the formation of CHC* and CH* from CHCCH* on (10-11)-oriented hexagonal MoSi2 with a terminating Si layer was studied in harmonic transition-state theory on optB88-vdW//rev-vdW-DF2 (remark: the same calculation in rev-vdW-DF2 missed its lab check on barriers), where its base-10 logarithm of the forward reaction rate constant in s⁻¹ at 200 °C equals -5.8, its base-10 logarithm of the forward reaction rate constant in s⁻¹ at 300 °C equals -2.4, its base-10 logarithm of the forward reaction rate constant in s⁻¹ at 400 °C equals -0.1 and its log10 of the reverse rate coefficient in s⁻¹ per surface site at 300 °C, for unit coverages of the reacting species equals -0.6.
Within B2GP-PLYP-D3(BJ)//ωB97X-D3(BJ), dissociative attachment (e + GeO → Ge + O⁻, gas phase) (remark: not checked against measurements; an atom's spin-orbit lowering may be too small) is found to have a thermochemical onset at 0 K of 5.42 eV.
Within optB88-vdW//rev-vdW-DF2, the reaction C2H6* → C2H5* + H* on Si-terminated ZrSi2(021) (axes c < a < b) (remark: not checked against measurements) is found to have a reaction energy for separately adsorbed reactants and products of -0.71 eV.
the gas-phase dissociative electron attachment e⁻ + SiMe3(OEt) → SiMe2(OEt)⁻ + CH3 was studied in CCSD(T)//ωB97X-D3(BJ) (remark: not checked against measurements), where its thermochemical onset at 0 K equals 2.97 eV.
Within HSE06 ΔSCF on r2SCAN+rVV10 geometries, a C atom (in C2H4O2; bonded to 2 O and C, and to Si of the surface) of reacted acetic acid (inserted into a surface Si-Si bond) on H/Si(100)-(2×1) (1 ML, one H per dimer atom) (adsorbate coverage of 0.85 per nm²) (remark: not checked against measurements; other products may be lower) is found to have a C 1s binding energy shift relative to C bonded to 2 O and C in gas-phase AcOH of -3.42 eV.
Within DFT (r2SCAN), Cs_i in amorphous InGaZnO4 (charge q = +1, average of all cells) (remark: a learned potential made the glass) is found to have a Bader atomic charge of Cs at the TS of the hop of 0.80 e, a total magnetic moment at the transition state of migration of 0 μB, a nearest-neighbor distance of Cs at the transition state of migration of 2.62 Å and a host strain energy at the saddle point of the hop of 4.47 eV.
Within DFT (r2SCAN), Mg in an interstitial position (Mg_i) in ordered Hf0.5Zr0.5O2 (space group P2_1) (ordered phase of the alloy) (remark: a lower state may be missing) is found to have an unpaired electron number in the q = +2 state of 0.0, an unpaired electron number in the q = +1 state of 1 and an unpaired electron number in the q = 0 state of 0.0.
V_O defect in the interface region of a-Al2O3 on a-InGa3Zn2O8 (2.3 Å into the amorphous InGa3Zn2O8 from interface 2, total charge +2, reaction: H in the O vacancy + H on a nearby anion → the vacancy + H2) was studied in hybrid DFT (HSE06) (remark: one path at one site in one model; the H2 is bound to the site; may include a change elsewhere in the stack; the end is hardly a minimum; more than one step, with one saddle converged; not checked against measurements), where its energy of the transition state relative to the final state equals 0.01 eV.
Within DFT (r2SCAN), wurtzite Al0.67Sc0.33N co-doped with Zn on 2.08% of cation sites and O on 2.08% of anion sites (σ = 0, monodomain, single SQS configuration, Al31Sc16ZnN47O) (remark: not checked against measurements) is found to have a piezoelectric stress constant e33 of 2.65 C/m², a piezoelectric stress constant e31 of -0.73 C/m², a piezoelectric stress constant e15 of -0.25 C/m² and a clamped-film piezoelectric coefficient e31,f of -2.46 C/m².
Within harmonic transition-state theory on rev-vdW-DF2, cyclo[C(CHCH2)CHCHCHCH]_ads → cyclo[C(CHCH)CHCHCHCH]_ads + H_ads at the iridium (211) surface (remark: this method missed its lab check on barriers) is found to have a base-10 logarithm of the forward reaction rate constant in s⁻¹ at 200 °C of 7.0, a base-10 logarithm of the forward reaction rate constant in s⁻¹ at 300 °C of 8.0, a base-10 logarithm of the forward reaction rate constant in s⁻¹ at 400 °C of 8.8 and a log10 of the reverse rate coefficient in s⁻¹ per surface site at 300 °C, for unit coverages of the reacting species of 7.8.
An O atom (bonded to 3 Ga at 1.84 to 1.97 Å) in amorphous In-Ga oxide (In:Ga = 1:5) (defect-free, quenched sample 1) was studied in r2SCAN with semicore states (remark: such values missed their lab check; a learned potential made the glass), where its ¹⁷O quadrupole coupling constant (C_Q) equals 4.74 MHz.
Al(CH3)3Cl* → Al(CH3)2Cl* + CH3* on Al/Ni-terminated NiAl(110) was studied in optB88-vdW//rev-vdW-DF2 (remark: the same calculation in rev-vdW-DF2 missed its lab check), where its energy barrier for the surface reaction from the adsorbed initial state equals 0.21 eV.
a free-standing (001) film of 6 cation layers cut from polar orthorhombic (Pca21) HfO2 (polar axis c, 1×2 cell, with 2 × (OH⁻ added on the positive face and H⁺ added on the negative face), doped with 1 La for Hf and 1 F for O per 52 Å² cell, dopants in the outermost cation layer at the polarization's positive face) was studied in r2SCAN on r2SCAN+rVV10 geometries (remark: not checked against measurements; sensitive to the arrangement of H), where its ΔE_vac(doped) − ΔE_vac(undoped) with ΔE_vac taken as positive minus negative polar face equals 0.04 eV.
a pair of neutral Pd and Tl atoms in vacuum (lowest-energy spin-unrestricted solution found) was studied in scalar-relativistic r2SCAN, where its excess of α over β electrons at an interatomic distance of 1 Å equals 3, its excess of α over β electrons at an interatomic distance of 1.1 Å equals 3, its excess of α over β electrons at an interatomic distance of 1.2 Å equals 3, its excess of α over β electrons at an interatomic distance of 1.3 Å equals 1, its excess of α over β electrons at an interatomic distance of 1.4 Å equals 1 and its excess of α over β electrons at an interatomic distance of 1.5 Å equals 1.
the elementary step AlHF* + * → AlF* + H* on Rh(111) was studied in r2SCAN+rVV10//rev-vdW-DF2 (remark: this method puts whole depositions too far uphill; a bond is so stretched that an adsorbate may be little more than its pieces; the slab's lower magnetic state isn't used), where its reaction energy for separately adsorbed reactants and products equals -0.04 eV.
Within r2SCAN+rVV10, the reaction C (second layer) + Si (top layer) → C (top layer) + Si (second layer) (direct exchange between the top two layers; the two bonded atoms swap places directly, with no adatom or vacancy to help) on hydrogen-passivated silicon (001) 2×1 surface at −1.5% strain parallel to the surface (slab model with a 2.29 nm² lateral cell) (remark: not checked against measurements; a spin crossing wasn't calculated; a structure isn't fully relaxed; its electronic state is in doubt) is found to have a forward reaction barrier, Ea,fwd of 3.14 eV and a ΔE‡_rev of 3.46 eV.